DFT results

Within r2SCAN molecular dynamics, the recoil ejection of Hf from the surface of reconstructed bare monoclinic HfO2(001) (kick 50° from the outward normal at a random open azimuth to the Hf atom, which has 5 Hf-O bonds to the surface and lies 0.92 Å below the highest atom, 1.06 nm² cell at 0 K, one trajectory after a recoil of 41.04 eV, the departing fragment being the kicked atoms with any ligands that hung on them, less any that have broken away) (remark: may be off, as the trajectory didn't conserve energy well) is found to have a kinetic energy of the leaving fragment in the normal direction, t = 113.46 fs of 3.81 eV, a kinetic energy of the leaving fragment in the normal direction, t = 140.83 fs of 1.87 eV, a kinetic energy of the leaving fragment in the normal direction, t = 188.01 fs of 0.99 eV and a kinetic energy of the leaving fragment in the normal direction, t = 240.77 fs of 0.81 eV.

Within r2SCAN molecular dynamics, the recoil ejection of WO2 from the surface of O-modified W(110) (4.7 O nm⁻² added to the bare surface) (WO2 with its shared ligands kicked outward normal to the surface, its W bonded to 10 surface W atoms and its O atoms making 4 bonds to surface W, W 1.15 Å under the uppermost atom, 0.85 nm², 0 K, one run at 14.04 eV recoil, fragment being the kicked atoms carrying any ligands that held on, minus any that split away) is found to have a kinetic energy of the leaving fragment in the normal direction, t = 197.74 fs of 0.72 eV, a kinetic energy of the leaving fragment in the normal direction, t = 239.72 fs of 0.19 eV and a kinetic energy of the leaving fragment in the normal direction, t = 308.58 fs of 0.32 eV.

Within r2SCAN molecular dynamics, the recoil ejection of Zn from the surface of rearranged form of amorphous InGaZnO4 with OH, then modified (OH replaced by Cl: 3.4 per nm²) (kick along the outward normal to the Zn atom, which has 3 Zn-O and 1 Zn-Cl bonds to the surface and lies 1.79 Å below the highest atom, 1.16 nm² cell at 0 K, one trajectory after a recoil of 14.59 eV, the departing fragment being the kicked atoms with any ligands that hung on them, less any that have broken away) (remark: a learned potential made the glass) is found to have a kinetic energy of the leaving fragment in the normal direction, t = 8.22 fs of 13.78 eV, a kinetic energy of the leaving fragment in the normal direction, t = 16.91 fs of 12.13 eV, a kinetic energy of the leaving fragment in the normal direction, t = 24.41 fs of 10.93 eV, a kinetic energy of the leaving fragment in the normal direction, t = 33.41 fs of 9.69 eV, a kinetic energy of the leaving fragment in the normal direction, t = 43.91 fs of 8.06 eV and a kinetic energy of the leaving fragment in the normal direction, t = 54.41 fs of 6.40 eV.